With r2SCAN+rVV10//rev-vdW-DF2, we obtain for the reaction cyclo[CH(SiH2)CHCHCHCH]* → (Cp)* + SiH2* on Si-terminated ZrSi2(021) (axes c < a < b) (remark: the same calculation in rev-vdW-DF2 missed its lab check) a transition-state energy relative to the adsorbed reactant of 0.78 eV.
With optB88-vdW//rev-vdW-DF2, we obtain for the SiBr2Cl(a) → SiBr2(a) + Cl(a) step on the C49-TiSi2(021) slab terminated by Si (bulk cell with a < c < b) (remark: the same calculation in rev-vdW-DF2 missed its lab check; the saddle has no imaginary mode on a rigid slab; the barrier may be too low, as DFT didn't follow the whole path) a transition-state energy relative to the adsorbed reactant of 0.42 eV.
Calculations on the reaction Mo((CH3)3CN)(N(CH3)2)* → Mo(N(CH3)2)* + (CH3)3CN* on Mo/N-terminated β-Mo2N(001) with r2SCAN+rVV10//rev-vdW-DF2 (remark: the same calculation in rev-vdW-DF2 missed its lab check; the program warned about an electronic state; a much lower path may exist; an earlier saddle may be higher) yield a transition-state energy relative to the adsorbed reactant of 1.66 eV.
With r2SCAN+rVV10//rev-vdW-DF2, we obtain for the reaction BC* → B* + C* on Mo(321) (remark: the same calculation in rev-vdW-DF2 missed its lab check; only an estimate, as no saddle converged) a transition-state energy relative to the adsorbed reactant of 0.94 eV.
Calculations on iodine transfer from adsorbed SiIOH to the Si-terminated (10-11) surface of hexagonal MoSi2 to form adsorbed SiOH with r2SCAN+rVV10//rev-vdW-DF2 (remark: the same calculation in rev-vdW-DF2 missed its lab check; the saddle has no imaginary mode on a rigid slab; the barrier may be too low, as DFT didn't follow the whole path) yield a transition-state energy relative to the adsorbed reactant of 0.36 eV.
With optB88-vdW//rev-vdW-DF2, we obtain for the Cl-transfer step from adsorbed SiH2Cl to the Ru(0001) surface, SiH2Cl* → SiH2* + Cl* (remark: the same calculation in rev-vdW-DF2 missed its lab check) a transition-state energy relative to the adsorbed reactant of 0.25 eV.
Calculations on the reaction Ir(EtCp)(cod)* → Ir(cyclo[C(CHCH3)CHCHCHCH])(cod)* + H* on Ir(111) precovered with 1.2 (EtCp) per nm² (1.61 nm² cell, cod: 1,5-cyclooctadiene) with r2SCAN+rVV10//rev-vdW-DF2 (remark: the same calculation in rev-vdW-DF2 missed its lab check on clean surfaces' barriers; the barrier may be too high, as the path starts above the reactants' lowest state) yield a transition-state energy relative to the adsorbed reactant of 0.85 eV.
With optB88-vdW//rev-vdW-DF2, we obtain for the bond-breaking step that turns adsorbed SiClF into adsorbed SiCl plus fluorine adatom on Si/Ti-terminated Ti5Si3(0001) (remark: the same calculation in rev-vdW-DF2 missed its lab check; the program warned about an electronic state; the barrier may be too low, as DFT didn't follow the whole path) a transition-state energy relative to the adsorbed reactant of 0.35 eV.
Calculations on the reaction Cu(hfac)2* → Cu(CF3C(O)CC(CF3)O)(hfac)* + H* on Al-terminated θ-CuAl2(001) precovered with 2.7 CH3 per nm² (1.83 nm² cell, hfac: hexafluoroacetylacetonate) with RPBE//rev-vdW-DF2 (remark: the surface itself rearranges; it may split as it lands; the barrier may be too high, as the path starts above the reactants' lowest state) yield a transition-state energy relative to the adsorbed reactant of 2.78 eV.
With optB88-vdW//rev-vdW-DF2, we obtain for the bond-breaking step that turns adsorbed PF3 into adsorbed PF2 plus fluorine adatom on Al/Ni-terminated NiAl(110) (remark: the same calculation in rev-vdW-DF2 missed its lab check) a transition-state energy relative to the adsorbed reactant of 0.62 eV and a TS energy vs. gas-phase reactant of -0.39 eV.
With r2SCAN+rVV10//rev-vdW-DF2, we obtain for the H-transfer step from adsorbed HCOOH to the Co(0001) surface, HCOOH* → COOH* + H* (remark: the same calculation in rev-vdW-DF2 missed its lab check; the barrier may be far too high, as the path may not begin at the reactant's lowest pose) a transition-state energy relative to the adsorbed reactant of 0.38 eV and a TS energy vs. gas-phase reactant of -0.41 eV.
With r2SCAN+rVV10//rev-vdW-DF2, we obtain for C2H4* → 2 CH2* on Al-terminated Al3Ti(110) (remark: the same calculation in rev-vdW-DF2 missed its lab check) a transition-state energy relative to the adsorbed reactant of 1.25 eV and a TS energy vs. gas-phase reactant of 0.73 eV.